| crystal | system | theory | remark | result |
|---|---|---|---|---|
| saddle point for the gas-phase MoO<sub>2</sub>I<sub>2</sub> + HCl → MoO(OH)ClI<sub>2</sub> addition | singlet path | ωB97X-D3(BJ) | - | abs(ν<sub>imag</sub>) 988 cm⁻¹; Hirshfeld charge of the first reactant fragment 0.17 e |
| gas-phase ligand-exchange TS for SiH(CH<sub>3</sub>)<sub>3</sub> + BH<sub>3</sub> → SiH<sub>2</sub>(CH<sub>3</sub>)<sub>2</sub> + BH<sub>2</sub>CH<sub>3</sub> | singlet path | ωB97X-D3(BJ) | - | abs(ν<sub>imag</sub>) 243 cm⁻¹; length of the extra silicon-boron bond connecting the two reaction partners 2.38 Å; Mayer bond index of the additional Si–B bond joining the two reactants 0.25; Hirshfeld charge of the first reactant fragment 0.22 e |
| transition state of the gas-phase reaction Hf(CH3)2Cp2 + cyclo[NHSiH2NHSiH2] → Hf(NHSiH2NHSiH2(cyclo[CHCHCHCHCH]))(CH3)2Cp | singlet path; second reactant: a molecular model of a silazane ring of two Si; surface modeled: silicon nitride | ωB97X-D3(BJ) | another of the model's groups binds in the highest saddle, which may lie too low | abs(ν<sub>imag</sub>) 81 cm⁻¹; length of the extra hafnium-silicon bond connecting the two reaction partners 2.95 Å; Mayer bond index of the additional Hf–Si bond joining the two reactants 0.24; length of the extra hafnium-hydrogen bond connecting the two reaction partners 2.16 Å; Mayer bond index of the additional Hf–H bond joining the two reactants 0.23; length of the extra carbon-silicon bond connecting the two reaction partners 2.44 Å |
| the transition state of the gas-phase ligand exchange Nb(CH3O)5 + SiH2Cl2 → Nb(CH3O)4Cl + SiH2ClOCH3 | singlet path, step 1 of 2 | ωB97X-D3(BJ) | - | abs(ν<sub>imag</sub>) 38 cm⁻¹; Hirshfeld charge of the first reactant fragment 0.01 e |
| transition state of the gas-phase oxidative addition Ir(acac)(cod) + NH3 → IrH(acac)(NH2)(cod) | singlet path; acac: acetylacetonate, cod: 1,5-cyclooctadiene | ωB97X-D3(BJ) | - | abs(ν<sub>imag</sub>) 1201 cm⁻¹; Hirshfeld charge of the first reactant fragment 0.05 e |
| transition state of the gas-phase reaction Ru(C2H5)Cp(CO) + Si(CH3)(OSiH3)3 → Ru(Si(OSiH3)3)(C2H5)(CH3)Cp(CO) | singlet path; second reactant: a molecular model of a methyl; surface modeled: a low-k organosilicate | ωB97X-D3(BJ) | another of the model's groups binds in the highest saddle, which may lie too low | abs(ν<sub>imag</sub>) 156 cm⁻¹; length of the extra ruthenium-hydrogen bond connecting the two reaction partners 1.98 Å; Mayer bond index of the additional Ru–H bond joining the two reactants 0.16; Hirshfeld charge of the first reactant fragment 0.17 e |
| activated complex in the gas-phase reaction between SiCl<sub>3</sub>(CH<sub>2</sub>CH<sub>2</sub>CH<sub>3</sub>) and Si(NH<sub>2</sub>)<sub>3</sub> yielding SiCl<sub>2</sub>(CH<sub>2</sub>CH<sub>2</sub>CH<sub>3</sub>) and SiCl(NH<sub>2</sub>)<sub>3</sub> | doublet path; second reactant: a molecular model of a K centre, which is a threefold Si with an unpaired electron; surface modeled: silicon nitride | ωB97X-D3(BJ) | - | abs(ν<sub>imag</sub>) 120 cm⁻¹; r(Si–Si) for the extra bond between the two reactant fragments 2.60 Å; Mayer bond order (MBO) of the additional Si···Si interaction between the reactants 0.48; Hirshfeld charge of the first reactant fragment -0.19 e; summed atomic spin populations Σρ_spin of the reactant 1 fragment 0.69 |
| transition state for the gas-phase abstraction reaction HfCl<sub>4</sub> + H → HfCl<sub>3</sub> + HCl | doublet path | ωB97X-D3(BJ) | - | abs(ν<sub>imag</sub>) 429 cm⁻¹; length of the extra hafnium-hydrogen bond connecting the two reaction partners 2.48 Å; Mayer bond index of the additional Hf–H bond joining the two reactants 0.16; Hirshfeld charge of the first reactant fragment -0.12 e; summed atomic spin populations Σρ_spin of the reactant 1 fragment 0.93 |
| transition structure for the gas-phase insertion reaction between SiCl(CH<sub>3</sub>)<sub>3</sub> and SiH<sub>2</sub> to give CH<sub>3</sub>SiH<sub>2</sub>SiCl(CH<sub>3</sub>)CH<sub>3</sub> | singlet path | ωB97X-D3(BJ) | - | abs(ν<sub>imag</sub>) 315 cm⁻¹; Hirshfeld charge of the first reactant fragment 0.01 e |
| the transition state of the gas-phase ligand exchange Co(CH2CHCH2)(CO)3 + SiH3N(CH3)2 → Co(N(CH3)2)(CO)3 + SiH3CH2CHCH2 | triplet path | ωB97X-D3(BJ) | - | abs(ν<sub>imag</sub>) 51 cm⁻¹; Hirshfeld charge of the first reactant fragment 0.19 e; summed atomic spin populations Σρ_spin of the reactant 1 fragment 1.93 |
| transition state of the gas-phase reaction CoCp(CO) + Si(OH)(CH3)(OSiH3)2 → CoH(OSi(CH3)(OSiH3)2)Cp(CO) | triplet path; second reactant: a molecular model of a silanol beside a methyl; surface modeled: a low-k organosilicate | ωB97X-D3(BJ) | - | abs(ν<sub>imag</sub>) 948 cm⁻¹; Hirshfeld charge of the first reactant fragment 0.26 e; summed atomic spin populations Σρ_spin of the reactant 1 fragment 2.03 |
| activated complex in the gas-phase protolytic reaction between SiH₂Cl₂ and (CH₃)₂NNH₂ that yields SiHCl₂NHN(CH₃)₂ and H₂ | singlet reaction channel | ωB97X-D3(BJ) | - | abs(ν<sub>imag</sub>) 1512 cm⁻¹; length of the extra silicon-hydrogen bond connecting the two reaction partners 1.85 Å; Mayer bond index of the additional Si–H bond joining the two reactants 0.20; Hirshfeld charge of the first reactant fragment -0.19 e |
| transition state of the gas-phase reaction Hf(CH3O)(MeCp)2(CH3) + cyclo[OSiH2OSiH2] → Hf(OSiH2OSiH2CH3)(CH3O)(MeCp)2 | singlet path; second reactant: a molecular model of a siloxane ring of two Si; surface modeled: silica | ωB97X-D3(BJ) | - | abs(ν<sub>imag</sub>) 67 cm⁻¹; Hirshfeld charge of the first reactant fragment 0.01 e |
| the transition state of the gas-phase reaction MoH2Cp2 + SiCl(OSiH3)3 → MoH2CpCl + Si(OSiH3)3(cyclo[CHCHCHCHCH]) | singlet path; second reactant: a molecular model of a chloride; surface modeled: silica | ωB97X-D3(BJ) | - | abs(ν<sub>imag</sub>) 86 cm⁻¹; Hirshfeld charge of the first reactant fragment 0.52 e |
| the transition state of the gas-phase protolysis Zn(CH3)2 + HCOOH → Zn(HCOO)(CH3) + CH4 | singlet path | ωB97X-D3(BJ) | - | abs(ν<sub>imag</sub>) 1179 cm⁻¹; Hirshfeld charge of the first reactant fragment 0.12 e |
| transition state for the gas-phase silylation reaction AlH(CH<sub>3</sub>)<sub>2</sub> + SiH<sub>4</sub> → Al(SiH<sub>3</sub>)(CH<sub>3</sub>)<sub>2</sub> + H<sub>2</sub> | singlet path | ωB97X-D3(BJ) | - | abs(ν<sub>imag</sub>) 1210 cm⁻¹; length of the extra aluminum-hydrogen bond connecting the two reaction partners 1.69 Å; Mayer bond index of the additional Al–H bond joining the two reactants 0.30; Hirshfeld charge of the first reactant fragment 0.02 e |
| the transition state of the gas-phase ligand exchange Ga(CH3)3 + BCl3 → Ga(CH3)2Cl + BCl2CH3 | singlet path | ωB97X-D3(BJ) | - | abs(ν<sub>imag</sub>) 310 cm⁻¹; Hirshfeld charge of the first reactant fragment -0.01 e |
| transition state of the gas-phase reaction Mo(cyclo[CH2CHCHCHCHCHCH])(CO)2 + SiH3NHSiH3 → MoH(cyclo[CH2CHCHCHCHCHCH])(N(SiH3)2)(CO)2 | singlet path; second reactant: a molecular model of an imide bridge; surface modeled: silicon nitride | ωB97X-D3(BJ) | - | abs(ν<sub>imag</sub>) 913 cm⁻¹; Hirshfeld charge of the first reactant fragment 0.32 e |
| the transition state of the gas-phase protolysis Ir(EtCp)(chd) + HI → Ir(chd)I + EtCpH | singlet path; EtCpH: 1-ethylcyclopentadiene, chd: 1,3-cyclohexadiene | ωB97X-D3(BJ) | - | abs(ν<sub>imag</sub>) 173 cm⁻¹; Hirshfeld charge of the first reactant fragment 0.57 e |
| transition state of the gas-phase ligand exchange Si(CH3)3(N(CH3)2) + BH3 → SiH(CH3)2(N(CH3)2) + BH2CH3 | singlet path | ωB97X-D3(BJ) | - | abs(ν<sub>imag</sub>) 217 cm⁻¹; length of the extra silicon-boron bond connecting the two reaction partners 2.46 Å; Mayer bond index of the additional Si–B bond joining the two reactants 0.20; Hirshfeld charge of the first reactant fragment 0.24 e |
| the transition state of the gas-phase abstraction Ir(acac)(cod) + OH → Ir(cyclo[CH2CH2CHCHCH2CHCHCH])(acac) + H2O | doublet path; acac: acetylacetonate, cod: 1,5-cyclooctadiene | ωB97X-D3(BJ) | - | abs(ν<sub>imag</sub>) 672 cm⁻¹; Hirshfeld charge of the first reactant fragment 0.12 e; summed atomic spin populations Σρ_spin of the reactant 1 fragment 0.32 |
| the transition state of the gas-phase protolysis TaI5 + HCl → TaClI4 + HI | singlet path | ωB97X-D3(BJ) | - | abs(ν<sub>imag</sub>) 644 cm⁻¹; Hirshfeld charge of the first reactant fragment 0.03 e |
| transition state of the gas-phase protolysis SiH3N(CH3)2 + CH3OH → SiH2(N(CH3)2)(OCH3) + H2 | singlet path | ωB97X-D3(BJ) | - | abs(ν<sub>imag</sub>) 1171 cm⁻¹; length of the extra silicon-hydrogen bond connecting the two reaction partners 1.91 Å; Mayer bond index of the additional Si–H bond joining the two reactants 0.15; Hirshfeld charge of the first reactant fragment -0.11 e |
| transition state of the gas-phase reaction Ru(EtCp)(dmpd) + Si(OH)(NH2)3 → Ru(OSi(NH2)3)(dmpd) + EtCpH | singlet path; second reactant: a molecular model of a silanol on nitride; surface modeled: silicon nitride; EtCpH: 1-ethylcyclopentadiene, dmpd: 2,4-dimethylpentadienyl | ωB97X-D3(BJ) | another of the model's groups binds in the highest saddle, which may lie too low | abs(ν<sub>imag</sub>) 1388 cm⁻¹; length of the extra ruthenium-nitrogen bond connecting the two reaction partners 2.16 Å; Mayer bond index of the additional Ru–N bond joining the two reactants 0.44; Hirshfeld charge of the first reactant fragment -0.04 e |